Computed values

We ran r2SCAN+rVV10 on MoCl5 adsorbed on a full inhibitor layer of 3-hexyne (bound by hexyne → C6H9* + ½ H2; 3.4 per nm²), less one molecule per cell, on clean W(110) surface (A = 1.48 nm² per cell) (remark: not checked against measurements) and found that its molecular adsorption energy (negative if bound) is -4.89 eV.

We ran HSE06 on r2SCAN geometries on an In atom (bonded to 5 O; 2.58 Å from the defect) at interstitial H (charge +1; as a hydroxyl; nearest metals In at 2.6 Å, In at 2.6 Å, Zn at 2.8 Å, In at 2.8 Å and Zn at 3.0 Å) in InGaZnO4 (amorphous, low density, 4.75 g/cm³) (remark: such values missed their lab check, which had only other elements; a learned potential made the glass) and found that its quadrupole coupling C_Q of ¹¹⁵In is -188 MHz.

When the reaction H2SO4(g) → SO2(OH)(g) + OH(g) (parent molecule: sulfuric acid) is calculated with CCSD(T)//ωB97X-D3(BJ) (remark: not checked against measurements), the bond dissociation energy at 0 K is 3.89 eV.

We ran rev-vdW-DF2 on an ordered monolayer of the carboxylic acid C19H38O2 (R-COOH → RCOO* + H*, R = octadecyl, H* on a surface anion) on bare α-Al2O3(0001) (2.56 molecules per nm², 1 per cell) (remark: not checked against measurements; a surface atom has sunk, which raises the work function, and another form may be as low) and found that its reaction energy per molecule (from the uncoated surface and the gas, negative if favourable) is -3.45 eV and its reaction energy per area (from the uncoated surface and the gas, negative if favourable) is -8.8 eV/nm².

We ran r2SCAN + Landauer transport on the asymmetric 45.0° grain boundary (4 -4 1)/(-1 -14 10) (Σ99) in fcc Cu (remark: this method missed its lab check; a form of nearly equal energy has another resistance) and found that its specific resistance is 0.209 fΩ m², its mean electron reflection probability is 19.5 % and its Landauer conductance per area is 0.9355 ×10¹⁵ S/m².

When the elementary step CHCHCHCCHCO* + O* → CCHCHCCHCO* + OH* on Ir(111) is calculated with harmonic transition-state theory on r2SCAN+rVV10//rev-vdW-DF2 (remark: the same calculation in rev-vdW-DF2 missed its lab check on barriers), the log10 of the forward rate constant in s⁻¹ (200 °C, per site at unit coverages) is -5.1, the log10 of the forward rate constant in s⁻¹ (300 °C, per site at unit coverages) is -1.7, the log10 of the forward rate constant in s⁻¹ (400 °C, per site at unit coverages) is 0.6 and the log10 of the backward rate constant in s⁻¹ (300 °C, per site at unit coverages) is 0.8.

We ran RPBE//rev-vdW-DF2 on the reaction Hf(N(CH3)2)N* → Hf(N(CH3)2)* + N* on Hf/N-terminated HfN(100) (remark: this method puts whole depositions too far uphill; the program warned about an electronic state) and found that its reaction energy (each species adsorbed separately) is 2.74 eV.

We ran HSE06 on Mo on Ga's site in CuAu-ordered GaAlAs2 [P-4m2] (an ordered alloy) (remark: less sure for a partly filled d or f shell) and found that its transition level above valence band (+1/0) is 0.99 eV, its transition level below conduction band (+1/0) is 0.85 eV, its transition level above valence band (0/-1) is 1.51 eV and its transition level below conduction band (0/-1) is 0.34 eV.

When a surface Co atom (bonded to 7 Si, and to Ta of the adsorbate; 0.3 Å below the adsorbate-free surface's top heavy atom) beside intact adsorbed TaCl5 on bare CoSi2(111), ending in a Si-Co-Si trilayer (coverage 0.91 per nm²) is calculated with RPBE ΔSCF on r2SCAN+rVV10 geometries (remark: its lab check passed, but had no case like this; its calibration, in a metal, may not carry over; at best metastable, as a reacted form is lower), the core-level Co 2p3/2 binding energy (from the Fermi level, calibrated to one measured line) is 778.78 eV.

We ran r2SCAN+rVV10 on one Kr atom in hydrogenated amorphous carbon (a-C:H, 36 at.% H, C96H54 cell) (energetically preferred site in one glass model, centered 2.34 Å from the nearest atom of the unperturbed network, closest approach Kr–H at 2.44 Å, guest at rest) (remark: the glass is a bond-switching model) and found that its harmonic wavenumber of the guest with the glass held still (highest mode) is 150 cm-1, its harmonic wavenumber of the guest with the glass held still (2nd highest mode) is 100 cm-1 and its harmonic wavenumber of the guest with the glass held still (3rd highest mode) is 80 cm-1.

We ran r2SCAN on r2SCAN+rVV10 geometries on a surface O atom (bonded to Si, and to Zr of the adsorbate; 0.3 Å below the adsorbate-free surface's top heavy atom) beside the adsorbed product of the step O-Zr(C5H5)(NMe2)2* → O-ZrH(C5H5)(NMe2)* + MeN=CH2 (earlier: ZrCp(NMe2)3 binds at O-H and loses NMe2 as HNMe2) on OH-terminated α-cristobalite SiO2(101) bearing 4.9 single Si–OH groups per square nanometer (adsorbate coverage of 0.61 per nm²) (remark: the product may have lower forms) and found that its Bader charge of O (ground state) is -1.48 e and its Bader charge of O (with the core hole, counting its charge) is -0.85 e.

We ran HSE06 at r2SCAN's lattice on interstitial B in C [Fd-3m] (charge +1, Cs but nearly C2v symmetry) (remark: the structure may be metastable in r2SCAN) and found that its bond length B-C (the shortest at the defect) is 1.323 Å.